DFT results

## α-cristobalite SiO2(101) slab bearing 4.9 single silanols (≡Si-OH) per square nanometer of surface, band of the Si-Si stretch of Si bonded to three Cl and Si (mixed with the symmetric Si-Cl stretch of Cl bonded to Si; one mode per cell) at the reacting site after the step O-SiMe3* + Si2Cl6 → O-Si(SiCl3)Cl2* + SiMe3Cl (earlier: SiMe3(NMe2) binds at O-H and loses NMe2 as HNMe2; SiCl3 = trichlorosilyl), simulation cell of 1.6 nm²
DFT-PBEsol results
remark: not checked against measurements; the product may have lower forms
per-cell infrared absorption intensity for light polarized normal to the surface: 0.1 km/mol